Calculated properties

formula	symmetry	system	method	remark	result
wurtz-stannite Ag2ZnSiS4	-	vacant S site, at (0, 0.39, 0.85), Wyckoff 2a	r2SCAN with HSE06 band edges	-	(+2/0) transition level above the valence band 0.41 eV; (+2/0) transition level below the conduction band 2.13 eV; (0/−1) acceptor level above the valence band 2.14 eV; (0/−1) acceptor level below the conduction band 0.40 eV; (−1/−2) double acceptor level above the valence band 2.29 eV; (−1/−2) double acceptor level below the conduction band 0.25 eV
GaAl2N3	Cm	Mg on Ga's site, site 2a at 0.33 0 0.66	DFT-HSE06	further charges may be stable	(0/−1) acceptor level above the valence band 0.64 eV; (0/−1) acceptor level below the conduction band 4.04 eV